[PBEsol on r²SCAN geometries] amorphous SiO2 capacitor with TiN(001) electrodes and 1.7 excess O atoms per nm², Ti vacancy (in the electrode's outer plane; nearest its centre are N at 2.1 Å, N at 2.2 Å and N at 2.2 Å) in a stack (remark: atoms' shifts narrowly missed their lab check; one small model of the interface): initial-state Ti 2p XPS shift produced by the defect at a single atomic site 3.0 Å from its center = 0.10 eV, initial-state O 1s XPS shift produced by the defect at a single atomic site 3.4 Å from its center = 0.01 eV, defect-induced chemical shift of the oxygen 1s binding energy (initial state, one atom, lower-valued of 2 environments at 3.5 Å from the defect centre) = -0.29 eV, defect-induced ΔE_B(O 1s) (initial state, one atom 3.5 Å from the defect center, higher of 2 distinct values there) = -0.08 eV, initial-state N 1s XPS shift produced by the defect at a single atomic site 3.5 Å from its center = 0.01 eV